Calculated properties

According to transition-state theory on HSE06-D3(BJ)//r²SCAN+rVV10, the reaction [C6H4N3]* + HfCp(NMe2)3 → NMe2* + [C6H4N3]Hf(C5H5)(NMe2)2* (HfCp(NMe2)3 = (cyclopentadienyl)tris(dimethylamido)hafnium) at a full inhibitor layer of benzotriazole (bound by benzotriazole + OH* → C6H4N3* + H2O; 4.2 per nm²) on amorphous HfO2 with 6.7 OH per nm² (1.19 nm² cell, gas at 10 Pa) (remark: not checked against measurements; a higher saddle may lie on the way; from a constrained structure, not a true saddle; one patch of a glass that a learned potential made; with estimated vibrations) has a Arrhenius activation energy of the reaction from the adsorbed state (250 °C) of 3.07 eV, a log10 of the rate constant of the reaction from the adsorbed state in s⁻¹ (250 °C) of -21.5 and a log10 of the reaction probability per collision (250 °C) of -32.5. According to transition-state theory on r²SCAN+rVV10, the reaction Cu(dmap)2 → Cu(dmap)* + dmap* (Cu(dmap)2 = bis(1-dimethylamino-2-propoxo)copper) on pristine TiN(100) (lateral cell area 1.78 nm², under 10 Pa of gas) (remark: this method missed its lab check on sticking probabilities; a higher saddle may lie on the way; a lower path may exist; a structure isn't fully relaxed; the adsorbed molecule has a nearly broken bond; the product can fall back, so it assumes a further step that takes 1 s) has a log10 of the net rate per site in s⁻¹, ignoring competing reactions (150 °C) of -3.0, a log10 of the net rate per site in s⁻¹, ignoring competing reactions (250 °C) of -2.4, a log10 of the net rate per site in s⁻¹, ignoring competing reactions (350 °C) of -2.0 and a log10 of the net rate per site in s⁻¹, ignoring competing reactions (450 °C) of -1.7. At the transition-state theory on r²SCAN+rVV10 level, the reaction MoF6 → MoF5* + F* (with one of the surface's O pulled off it and onto the Mo) on amorphous InGaZnO4 with 6.9 OH per nm² (1.16 nm² cell, gas at 10 Pa) (remark: this method missed its lab check on sticking probabilities; a lower, reacted state exists; an approximate top, which may be no true saddle; includes a rearrangement of the surface; one patch of a glass that a learned potential made; other bonds change too; the saddle covers only part of the step; the saddle may be that of another motion; the slab has a lower form; with estimated vibrations) shows a Arrhenius activation energy of the reaction from the adsorbed state (250 °C) of 0.16 eV, a log10 of the prefactor of the reaction from the adsorbed state in s⁻¹ (250 °C) of 13.4, a log10 of the rate constant of the reaction from the adsorbed state in s⁻¹ (250 °C) of 11.8 and a log10 of the forward rate per site in s⁻¹, ignoring the reverse reaction (250 °C) of 4.2. According to transition-state theory on rev-vdW-DF2//r²SCAN+rVV10, TaCl5 adsorbed on a full inhibitor layer of butanethiol (bound by BuSH → C4H9S* + ½ H2; 6.1 per nm²), less one molecule per cell, on clean W(110) (simulation cell cross-section 1.48 nm²) (remark: not checked against measurements; it binds more strongly between the inhibitors; rates may be too high at low temperature; the adsorbed precursor is ionized, so this holds only at about one per cell; the reference layer relaxed to a lower form; with estimated vibrations) has a Arrhenius activation energy of molecular desorption (400 °C) of 0.71 eV, a log10 of the rate constant of molecular desorption in s⁻¹ (250 °C) of 9.8, a log10 of the rate constant of molecular desorption in s⁻¹ (400 °C) of 11.4 and a log10 of the rate constant of molecular desorption in s⁻¹ (550 °C) of 12.3. At the transition-state theory on optB88-vdW//r²SCAN+rVV10 level, the reaction [C8H18O3P]H* + Ru(EtCp)2 → [C8H18O3P]Ru(EtCp)* + EtCpH (Ru(EtCp)2 = bis(ethylcyclopentadienyl)ruthenium) at a full inhibitor layer of octylphosphonic acid (bound by OctPO3H2 → PC8H18O3* + ½ H2; 5.7 per nm²), less one molecule per cell, on bare Ru(0001) (1.57 nm² cell, gas at 10 Pa) (remark: not checked against measurements; a higher saddle may lie on the way; a product has no bond to the surface, and might desorb; an inhibitor lifts off the surface, over an unknown barrier; an unconfirmed saddle; the product can fall back, so it assumes a further step that takes 1 s; the reference layer relaxed to a lower form; the separated products may be too high; with estimated vibrations) shows a log10 of the net rate per site in s⁻¹, ignoring competing reactions (150 °C) of -32.9, a log10 of the net rate per site in s⁻¹, ignoring competing reactions (250 °C) of -29.3 and a log10 of the net rate per site in s⁻¹, ignoring competing reactions (350 °C) of -24.4. According to r²SCAN+rVV10, an inhibitor layer of butylphosphonic acid (bound by BuPO3H2 + OH* → PC4H10O3* + H2O) on disordered RuO2 layer on Ru(0001), with 3.8 OH per nm² (a model of ruthenium's native oxide) (1.57 nm² cell, 0.6 molecules per nm²) (remark: one patch of a glass that a learned potential made; sensitive to the site) has a mean length of the O-Ru bonds to the surface of 2.03 Å, a mean Bader charge of a molecule's largest adsorbed fragment of -0.45 e and a change in the cell's dipole moment from the uninhibited surface (positive if its positive end points outward) of 0.24 e Å. According to transition-state theory on r²SCAN+rVV10, the reaction C6H17N2Si* → CH2* + C5H15N2Si* at a full inhibitor layer of bis(dimethylamino)dimethylsilane (bound by SiMe2(NMe2)2 → SiC6H17N2* + ½ H2; 0.7 per nm²) on clean Co(0001) (simulation cell cross-section 1.47 nm²) (remark: this method missed its lab check on layers' densities and losses; with estimated vibrations) has a Arrhenius activation energy of the forward reaction (250 °C) of 0.24 eV, a log10 of the prefactor of the forward reaction in s⁻¹ (250 °C) of 12.9, a log10 of the rate constant of the forward reaction in s⁻¹ (250 °C) of 10.6 and a log10 of the forward rate per site in s⁻¹, ignoring the reverse reaction (250 °C) of 10.6. At the r²SCAN+rVV10 level, MoO2Cl2 adsorbed on a full inhibitor layer of acetic acid (bound by AcOH → C2H3O2* + ½ H2; 7.2 per nm²) on bare Pt(111) (1.67 nm² cell) shows a shortest distance from the molecule's Mo to an inhibitor's H of 3.30 Å, a height of the precursor's Mo above the undisturbed layer's top heavy atom of 3.3 Å and a net Bader charge of the adsorbed molecule of -0.38 e.